Computed values

Within PBEsol, the gold overlayer separated from the (110) surface of GaP by 1 planes of AlP is found to have an interfacial work of separation of 2.22 J/m².

Within PBE, the Cu Σ5(310) STGB with Ca segregation is found to have an interfacial work of separation of 2.17 J/m², an energy change on solute segregation of -1.95 eV per solute, a segregation energy of the most weakly bound segregant of -1.95 eV and a GB excess volume of 1.39 Å.

the Cu Σ5(210) STGB with S segregation was studied in PBE, where its interfacial work of separation equals 1.76 J/m², its energy change on solute segregation equals -1.15 eV per solute, its segregation energy of the most weakly bound segregant equals -1.15 eV and its GB excess volume equals 0.791 Å.

Within PBEsol, the Ca₃Si₅–Si junction (P fraction 1/3 in atomic layer 2, doping density N = 2.5 × 10²⁰ cm⁻³) is found to have an interfacial work of separation of 2.52 J/m².

Within VASP (PBEsol), Cu Σ5(210) grain boundary with two B atoms is found to have an interfacial work of separation of 3.45 J/m², an energy change on solute segregation of -1.53 eV per solute and a GB excess volume of 0.550 Å.

Within PBE, type-A epitaxial CoSi₂ on 3 × 10²⁰ cm⁻³ doped Si with 1/3 boron occupancy in plane 2 is found to have an interfacial work of separation of 2.69 J/m².

Within PBEsol, ZrN/HfO₂ (1.8 nm)/SiO₂ (0.82 nm) with 1 Al and 1 Y in the cap plane is found to have an interfacial work of separation of 5.20 J/m².

the MoC/HfO₂/SiO₂ structure (t_HfO₂ = 2.8 nm, t_SiO₂ = 0.7 nm) whose cap, oxygen, contact and second planes respectively contain 1 Al, 3 vacant site(s), 4 vacant site(s) and 3 N was studied in PBEsol rigid separation, where its interfacial work of separation equals 8.46 J/m².

TiC/HfO₂ (1.8 nm)/SiO₂ (0.7 nm) gate stack with 3 vacancies in the oxygen plane and 4 in the contact plane was studied in PBEsol, where its interfacial work of separation equals 9.09 J/m².

Within PBEsol, Zr3Si5 on Si, 1/3 Ga in plane 2, doped to 3 × 10²⁰ cm⁻³ is found to have an interfacial work of separation of 2.71 J/m².

Within PBE, WC/HfO₂ (2.6 nm)/SiO₂ (0.5 nm) with 2 C in the oxygen plane is found to have an interfacial work of separation of 7.13 J/m².

the Ni Σ5(310) STGB with Hf segregation was studied in our DFT code (PBE), where its interfacial work of separation equals 4.41 J/m², its energy change on solute segregation equals -1.76 eV per solute, its GB embrittlement potency equals -1.06 eV per solute and its segregation energy of the most weakly bound segregant equals -1.76 eV.

the TiN/HfO₂/SiO₂ stack (t_HfO₂ = 1.8 nm, t_SiO₂ = 0.7 nm) with 1 cap-plane Ti and 2 oxygen-plane N atoms was studied in PBEsol rigid separation, where its interfacial work of separation equals 6.41 J/m².

the Cu Σ5(210) STGB with B–Zr co-segregation was studied in VASP (PBEsol), where its interfacial work of separation equals 3.63 J/m², its energy change on solute segregation equals -1.76 eV per solute and its GB excess volume equals 0.990 Å.

Within PBE, the Cu Σ5(210) STGB with Y segregation is found to have an interfacial work of separation of 2.49 J/m², an energy change on solute segregation of -1.82 eV per solute, a GB embrittlement potency of -0.278 eV per solute and a segregation energy of the most weakly bound segregant of -1.82 eV.

Within PBE, the Ni Σ5(310) STGB with B segregation is found to have an interfacial work of separation of 4.12 J/m², an energy change on solute segregation of -1.50 eV per solute, a GB embrittlement potency of -0.683 eV per solute and a segregation energy of the most weakly bound segregant of -1.50 eV.